{"formula": "Ga5N2As2Sb", "sg": "R3m", "case": "+1% biaxial strain in the (0001) plane", "xc": "SevenNet-0 (machine-learned potential)", "volume per atom [Å³ per atom]": 20.1}
{"formula": "MgCu2-type LaCo2", "xc": "r2SCAN", "enthalpy of formation [eV per atom]": 0.08}
{"formula": "TaRuNiCu", "sg": "Pmmm", "xc": "PBEsol", "electronic density of states near the Fermi level (within about 0.2 eV) [states/eV per atom]": 0.237, "average Fermi velocity [10⁵ m/s]": 3.674}
{"formula": "ScAlTe3", "sg": "P21/m", "xc": "SCAN0", "theoretical E_g^dir [eV]": 2.563}